Task: estimate the r²SCAN+rVV10 result for LiB32N32 [P-3m1].
Answer: shear modulus 101 GPa and Young's modulus 246 GPa

Task: estimate the GGA-PBEsol result for NaY4GaS4 [I4/m].
Answer: net moment 0.00 μB/atom